amorphous InGaZnO_x (In/Ga/Zn molar ratio 2/1/3), In atom (with a share of the trapped electrons; neighbours O at 2.13, 2.19, 2.23 and 2.29 Å; nearest metal In at 3.00 Å; 3.57 Å from the defect) at interstitial H (charge -1; as a hydroxyl; nearest metals Zn at 2.3 Å, Zn at 2.4 Å, Ga at 2.7 Å, Zn at 2.9 Å and Ga at 3.0 Å) by HSE06 ΔSCF on r²SCAN geometries (remark: not checked against measurements; a learned potential made the glass; it may ionize in a larger cell; metals trap two of the electrons, and in HSE06 such forms are almost never as stable as charge +1; without the cell's charged background, about 0.2 eV higher per unit of positive charge) => ΔBE(In 3d) relative to the In mean in the defect-free film -0.69 eV
a C dangling bond (backed by three Si) near the interface of SiO2 on 4H-SiC(1-100), 1.2 Å into the 4H-SiC from interface 2, total charge 0, reaction: C• + H2 → C-H + H by r²SCAN (remark: one path at one site in one model; the same calculation in HSE06 missed its lab check) => energy change from the isolated neutral dangling bond and gaseous H₂ to the initial state -0.02 eV, ETS relative to neutral DB + H₂(g) 0.72 eV, FS energy referenced to the separated reactants, neutral dangling bond and gas-phase H₂ 0.24 eV, reaction energy from isolated reactants to isolated products 0.30 eV
TiF₄* + H* → TiF₃* + HF* step on the (0001) surface of Ti₅Si₃ with mixed Si/Ti termination by RPBE//rev-vdW-DF2 (remark: the program warned about an electronic state) => barrier height from the separately adsorbed reactants 2.70 eV
InAl3P4 [P-43m], Re on In's site, an ordered alloy by HSE (remark: spin-orbit coupling matters here, and is left out; less sure for a partly filled d or f shell; a charge may not be stable; the host's gap may be too narrow) => transition level ε(2+/+) measured from the VBM 0.28 eV, transition level ε(2+/+) measured down from the CBM 2.12 eV
pristine GaAs(110) surface, reaction NH3 → NH2* + H* (dissociative adsorption), A = 1.35 nm² per surface cell by r²SCAN+rVV10 (remark: this method missed its lab check on barriers) => transition-state energy relative to the adsorbed state 2.11 eV, TS energy vs. separated reactants 0.77 eV, ΔE‡_rev 0.54 eV
alpha-Al₂O₃ [No. 167], Cuᵢ-C_O complex, charge 0, spin 1/2, about C1 symmetry, nucleus: Cu with 1 C at 1.91 Å, 5 O at 2.04 to 2.10 Å and 2 Al at 2.21 to 2.23 Å, part of the defect and with the most spin by r²SCAN on HSE06 geometries (remark: transition-metal guests' couplings missed their lab check; the orbital term is left out, and may be large) => axial hyperfine parameter b of copper-63 (A∥ = a_iso + 2b) 173 MHz
a-Si₄O₅N₂, reaction Si-N + HCl → Si-Cl + H-N of one molecule with one Si-N bond, one typical 1.73 Å Si–N bond, bonded neighbours: 2 O and 2 N for the target Si, 3 Si for the outgoing N, whose back-bonds lie at 123° and 125° to the bond by r²SCAN on r²SCAN+rVV10 geometries (remark: barely checked against measurements; a learned potential made the glass; probably about 0.2 eV too low, to judge by coupled cluster on molecules; the attacked bond doesn't fully break; a higher saddle may lie on the way) => E(TS) − E(free molecule) − E(empty glass) 1.45 eV, ΔE‡ relative to the molecule's lowest minimum beside the bond 0.71 eV
Al5W [P6322], interstitial C next to a vacancy of Al, vacancy on the 2d Al site by r²SCAN (remark: not checked against measurements) => formation energy relative to the most stable C site in the extreme Al-rich limit, where a native defect has zero formation energy 1.58 eV, formation energy relative to the most stable C site in the extreme W-rich limit, where a native defect has zero formation energy 1.05 eV, relative formation energy of C (most stable site = 0) at chemical potentials midway between the two limits 1.32 eV